Formula & Symmetry & System & Method & Remark & Result \\
\hline
BiNbO$_{4}$ & Cmc2$_{1}$ & +1.5% (001) biaxial strain & r2SCAN meta-GGA & - & harmonic mean of the directional hole effective masses 1.399 m0; elastic strain energy 4.488 meV/atom; average in-plane normal stress (+ tensile, − compressive) 3.742 GPa \\
Cd$_{3}$SbCl$_{3}$ & Pm & - & r2SCAN meta-GGA & - & harmonic mean of the directional hole effective masses 0.269 m0; shear modulus (VRH average) 6.29 GPa; Young's modulus (Voigt–Reuss–Hill average) 16.39 GPa; Hill-averaged Poisson ratio 0.303; longitudinal sound velocity v$_{l}$ (polycrystalline) 2.367 km s⁻¹ \\
K$_{2}$CdSnI$_{6}$ & R3 & +1% (0001) biaxial strain & r2SCAN meta-GGA & - & harmonic mean of the directional hole effective masses 0.769 m0; elastic strain energy 0.635 meV/atom; average in-plane normal stress (+ tensile, − compressive) 0.259 GPa \\
C3H7NO2 & P-1 & - & HSE06+D3 & doubtful: two programs disagree under rVV10 & harmonic mean of the directional hole effective masses 6.998 m0 \\
C2N4O4S3 & C2/c & - & r²SCAN+D3(BJ) & - & harmonic mean of the directional hole effective masses 3.292 m0 \\
Mg$_{2}$Zn$_{4}$Se$_{5}$Te & Cm & - & DFT-LDA & - & harmonic mean of the directional hole effective masses 0.298 m0 \\
Lu2Ge2O7 & P43212 & - & DFT (PBEsol) & doubtful & harmonic mean of the directional hole effective masses 2.460 m0 \\
RbKC$_{2}$O$_{2}$ & Cmcm & +3% uniaxial deformation along [010] & mBJ & doubtful & harmonic mean of the directional hole effective masses 4.342 m0 \\
RbHg$_{2}$ScTe$_{4}$ & I222 & - & HLE16 & - & harmonic mean of the directional hole effective masses 2.567 m0 \\
ordered BaSe$_{0.8}$Te$_{0.2}$ & I4/m & - & DFT-LDA & - & harmonic mean of the directional hole effective masses 0.407 m0 \\
ScSb$_{3}$S$_{2}$Se$_{2}$Te$_{2}$ & Cm & - & r²SCAN+D3(BJ) & - & harmonic mean of the directional hole effective masses 0.317 m0 \\
CaMgZn$_{2}$Se$_{4}$ & Imm2 & - & DFT (PBEsol) & doubtful & harmonic mean of the directional hole effective masses 1.399 m0 \\
Au$_{2}$SiSe$_{3}$ & Cmc2$_{1}$ & - & DFT-LDA & doubtful: it relaxed to a cell whose proportions differ from the given one's by over 8% & harmonic mean of the directional hole effective masses 0.537 m0 \\
IrAsTe & Pca21 & -2.25% uniaxial strain along [010] & r2SCAN meta-GGA & doubtful & harmonic mean of the directional hole effective masses 0.338 m0 \\
BaAg$_{2}$HfSe$_{4}$ & I222 & - & r2SCAN meta-GGA & - & harmonic mean of the directional hole effective masses 0.364 m0; shear modulus (VRH average) 11.05 GPa; Young's modulus (Voigt–Reuss–Hill average) 29.80 GPa; Hill-averaged Poisson ratio 0.349; longitudinal sound velocity v$_{l}$ (polycrystalline) 2.772 km s⁻¹ \\
YAl$_{2}$GaN$_{4}$ & Cmmm & - & r2SCAN meta-GGA & - & harmonic mean of the directional hole effective masses 0.613 m0 \\
θ-Al2O3 & C2/m & +1.12% shear strain between [100] and [010] & r2SCAN meta-GGA & - & harmonic mean of the directional hole effective masses 4.033 m0; elastic strain energy 0.503 meV/atom; shear stress 1.502 GPa \\
AuPO2 & Pm & - & r²SCAN+D3(BJ) & doubtful: the gap is so narrow that the bands may be inverted & harmonic mean of the directional hole effective masses 0.225 m0 \\
tetragonal BaMoO$_{4}$ & - & +1.5% uniaxial deformation along [100] & r2SCAN meta-GGA & - & harmonic mean of the directional hole effective masses 3.177 m0; elastic strain energy 0.538 meV/atom; axial stress under uniaxial loading (tensile positive) 0.773 GPa \\
SrAg$_{6}$F$_{8}$ & R$\bar{3}$ & - & DFT-LDA & doubtful & harmonic mean of the directional hole effective masses 5.672 m0 \\
InGaP2 & R3m & - & DFT (PBEsol) & - & harmonic mean of the directional hole effective masses 0.211 m0 \\
RbMgCuTe2 & I-4m2 & +2% uniaxial strain along [110] & DFT (PBEsol) & doubtful & harmonic mean of the directional hole effective masses 0.526 m0 \\
SrCu$_{2}$Se$_{2}$ & C2/c & - & DFT (PBEsol) & doubtful & harmonic mean of the directional hole effective masses 0.409 m0 \\
CTe$_{2}$ & P4$_{2}$/mnm & - & PBEsol+D3 & doubtful & harmonic mean of the directional hole effective masses 0.824 m0 \\